We ran DD-RSH-CAM on Pd on Ge's site in rutile GeO2 [P42/mnm] (remark: this charge state isn't settled) and found that its distance from the Pd atom to its nearest neighbour, O (charge +2) is 1.88 Å and its displacement of the Pd atom from the lattice site (charge +2) is 0.18 Å.

We ran r2SCAN on a Pd substitutional on Mg in normal spinel magnesium aluminate and found that its distance from the Pd atom to its nearest neighbour, O (charge +3) is 1.91 Å, its displacement of the Pd atom from the lattice site (charge +3) is 0.09 Å, its distance from the Pd atom to its nearest neighbour, O (charge +1) is 2.00 Å, its displacement of the Pd atom from the lattice site (charge +1) is 0.00 Å, its distance from the Pd atom to its nearest neighbour, O (charge 0) is 2.06 Å and its displacement of the Pd atom from the lattice site (charge 0) is 0.09 Å.

We ran HSE06 on a Pd substitutional on Ta in ferroelectric lithium tantalate and found that its distance from the Pd atom to its nearest neighbour, O (charge -1) is 1.96 Å, its displacement of the Pd atom from the lattice site (charge -1) is 0.10 Å, its distance from the Pd atom to its nearest neighbour, O (charge -2) is 2.00 Å, its displacement of the Pd atom from the lattice site (charge -2) is 0.11 Å, its distance from the Pd atom to its nearest neighbour, O (charge -3) is 2.15 Å and its displacement of the Pd atom from the lattice site (charge -3) is 0.13 Å.

We ran r2SCAN on Pd on Zr's site in Pb2ZrTiO6 [R3m] (remark: this charge state isn't settled) and found that its distance from the Pd atom to its nearest neighbour, O (charge +5) is 1.96 Å, its displacement of the Pd atom from the lattice site (charge +5) is 0.18 Å, its distance from the Pd atom to its nearest neighbour, O (charge 0) is 1.97 Å, its displacement of the Pd atom from the lattice site (charge 0) is 0.23 Å, its distance from the Pd atom to its nearest neighbour, O (charge -2) is 2.16 Å and its displacement of the Pd atom from the lattice site (charge -2) is 0.12 Å.